compound & system & functional & remark & result \\
\hline
unsupported (110) nanosheet comprising 8 cationic layers of orthorhombic Pca21-HfO2 & polar axis along c, 1 O per surface replaced by 2 F each, per 36 Å² cell & r2SCAN+rVV10 & not checked against measurements & spacing between cation layers 1 and 2 (counted from the surface, mean of both faces) 1.466 Å; spacing between cation layers 2 and 3 (counted from the surface, mean of both faces) 2.108 Å; spacing between cation layers 3 and 4 (counted from the surface, mean of both faces) 1.547 Å; spacing between cation layers 4 and 5 (counted from the surface, mean of both faces) 2.064 Å \\
unsupported (001) nanosheet comprising 6 cationic layers of orthorhombic Pca21-ZrO2 & polar direction [001], H2O taken up on top and bottom (4 each per 27 Å² cell), faces identified by the polarization of the freshly cut slab & r2SCAN+rVV10 & not checked against measurements; the film left that phase as it relaxed, and what it became depends on the search & spacing between cation layers 1 and 2 (counted from the polarization's positive face) 2.769 Å; spacing between cation layers 2 and 3 (counted from the polarization's positive face) 2.366 Å; spacing between cation layers 3 and 4 (counted from the polarization's positive face) 2.808 Å; spacing between cation layers 4 and 5 (counted from the polarization's positive face) 2.363 Å; spacing between cation layers 5 and 6 (counted from the polarization's positive face) 2.780 Å \\